Calculated properties

[DFT-LDA] Pb4AsTe2Br (space group P-1), P-1 order: volume = 30 Å³/atom
[PBE0] orthorhombic K2Te3 (space group #62), [010], [001] shear strain component = +1.2%: calculated band gap = 2.1 eV
[WC+SOC] cubic RbTl2Bi (space group #225), in the KTl2Bi lattice: density of states within about 0.2 eV of the Fermi level = 0.182 states/eV per atom, mean Fermi velocity = 4.367 10⁵ m/s
[SevenNet-0 (machine-learned potential)] rhombohedral ordered EuTe0.5Se0.5 (space group #166): formation energy = -1.9 eV/atom